Calculated properties

[DFT (r2SCAN)] TaN (tantalum nitride) in P6̄m2, vacancy-assisted calcium migration, substitutional on the Ta site, paired with V_Ta (remark: a structure wasn't relaxed in its final electronic state): calcium Bader net charge in the minimum-energy state = 1.28 e, Ca magnetic moment in the lowest-energy configuration = 0.12 μ_B, ground-state relaxation volume = 0.0 Å^3, shortest Ca-N distance in the lowest-energy state = 2.27 Å, shortest Ca-Ta distance in the lowest-energy state = 2.83 Å